{"compound": "tetragonal HgZn₂MgTe₄", "space_group": "I-42m", "method": "DFT (r2SCAN)", "remark": "doubtful: it includes the strain energy of another functional's geometry", "formation energy referenced to the I-42m phases of MgZn₃Te₄ and MgHg₃Te₄ [meV atom⁻¹]": 5.367}